Calculated properties

monoclinic HfO2 in P21/c, C on O's site next to C on O's site, charge -1, spin 1/2, on the O site with 4 Hf at a mean 2.20 Å and the O site with 3 Hf at a mean 2.08 Å, about C1 symmetry, nucleus: Hf with 5 O at 2.03 to 2.21 Å and 2 C at 2.14 to 2.17 Å, 2.14 Å from the atom with the most spin by r2SCAN on HSE06 geometries (remark: hardly checked against measurements for such a metal; the orbital term is left out, and may be large; the isotropic part lacks core polarization) → ¹⁷⁷Hf Fermi contact hyperfine interaction -8.40 MHz, dipolar ¹⁷⁷Hf hyperfine coupling constant T (A∥ = a_iso + 2T) 1.19 MHz